Simulation summary

amorphous InGaZnO4, O atom (bonded to 1 In and 2 Ga; 2.74 Å from the defect) at an O vacancy (charge 0; the missing O was bonded to 1 In and 2 Ga; nearest metals Ga at 1.9 Å, In at 2.2 Å, Ga at 3.0 Å, In at 3.0 Å and Zn at 3.5 Å) / DFT-r2SCAN (remark: such values missed their lab check; a learned potential made the glass; includes a lasting rearrangement of the glass) / electric quadrupole coupling constant C_Q of the O-17 nucleus 5.01 MHz / electric field gradient asymmetry parameter 0.27